Calculated properties

## trigonal Si3N4(10-10)/cubic Rh(110)
r2SCAN+rVV10 results
remark: this method missed its lab check
static permittivity of the film's bulk crystal along the normal: 7.84
electronic permittivity of the film's bulk crystal along the normal: 4.07

## film of cubic GaN(100) on cubic Sc2O3(100)
r2SCAN+rVV10 with HSE06 band edges results
valence offset (film less substrate): 1.88 eV
conduction offset (film less substrate): -0.81 eV
measured: the interface of GaN with Sc2O3: valence band offset = 0.8 eV (GaN's edge is the higher, pulsed laser deposited film, XPS), conduction band offset = 2.1 eV (Sc2O3's edge is the higher, plasma-enhanced MBE film, XPS)

## Y/6H-SiC(0001) stack
r2SCAN results
interface energy: 0.61 J/m²

## hexagonal V2AlC(0001) contact to cubic Rb2PtCl6(111)
r2SCAN+rVV10 with HSE06 band edges results
remark: this method failed a lab check: a barrier's change between two metals on one substrate
electron barrier: 0.99 eV
hole barrier: 2.02 eV

## Pbcn W2C(101) on F-43m TbNiSb(110)
r2SCAN+rVV10 results
remark: this method failed a lab check: work of separation
work of separation: 3.08 J/m²

## cubic Cr(110)/monoclinic As2S3(010)
r2SCAN+rVV10 results
shortest distance across: 2.24 Å
interface dipole: -1.19 eV

## a-Al0.8Si0.2O1.6 on GaN
r2SCAN with hybrid band edges results
remark: a learned potential made the glass; this method failed a lab check: barrier for electrons
electron barrier: 3.17 eV

## PdIn/4H-SiC(0001) stack
r2SCAN results
interface energy: 1.64 J/m²